Q: What does PBEsol on r2SCAN geometries give for the mean line of the regular N atoms inside the electrode in a stack of a-ZrO₂ between two TiN(001) contacts (5.2 extra O/nm²) (remark: one small model of the interface)?
A: The σ(ΔE_B) over atoms for N 1s (initial state) is 0.04 eV.

Q: What does PBEsol on HSE06 geometries give for the mean line of the regular N atoms inside the Al0.5Ga0.5N in a stack of pseudomorphic Al0.5Ga0.5N on GaN(0001) (remark: one small model of the interface; the alloy is an ordered stand-in)?
A: The σ(ΔE_B) over atoms for N 1s (initial state) is 0.05 eV.

Task: estimate the PBEsol on r2SCAN geometries result for the mean line of the regular N atoms inside the electrode in a stack of amorphous Al₂O₃ sandwiched between TaN(001) electrodes (remark: one small model of the interface; the stack has a lower, rebuilt form).
Answer: σ(ΔE_B) over atoms for N 1s (initial state) 0.20 eV